* Ra3In2O5Cl2 (I4/mmm): r2SCAN shifted to the HSE06 gap n_o(589 nm) 2.01, refractive index n_c at 589 nm 1.96
* Pt7AlSi2 (I4/mmm): DFT (r2SCAN) absorptive part of the interband relative permittivity at 0.5 eV 53, absorptive part of the interband relative permittivity at 0.75 eV 64, absorptive part of the interband relative permittivity at 1 eV 32, absorptive part of the interband relative permittivity at 1.25 eV 27, absorptive part of the interband relative permittivity at 1.5 eV 38, absorptive part of the interband relative permittivity at 2 eV 26